Computed values

We ran RPBE on Ru substituting for Al at the coincidence interface of NiAl(110) with N-terminated wurtzite AlN(000-1) (one solute atom per 0.93 nm², matched at 8:11 surface cells, rotated by 12.4°, AlN strained by 3.7% and -2.7%) (remark: not checked against measurements; an idealized interface, with no sites tried inside the AlN) and found that its minimum segregation energy over all sites, relative to a substitutional site in bulk NiAl (negative if bound) is -0.67 eV.

When Co substituting for Al at the coincidence interface of NiAl(110) with Si-terminated 3C-SiC(111) (substituting on the most open Al site, one solute atom per 1.16 nm², matched at 10:14 surface cells, rotated by 10.9°, SiC strained by 1.4% and -0.6%) is calculated with DFT-r2SCAN (remark: not checked against measurements; an idealized interface, with no sites tried inside the SiC), the segregation energy relative to a substitutional site in bulk NiAl (negative = favorable segregation) is -0.21 eV.

We ran DFT-r2SCAN on tungsten atom replacing nickel at the Σ3 [1-10](112) symmetric tilt grain boundary in NiAl of CsCl type (substitutional at the most compressed Ni site, one solute per 0.80 nm²) (remark: not checked against measurements) and found that its segregation energy relative to a substitutional site in bulk NiAl (negative = favorable segregation) is 0.08 eV.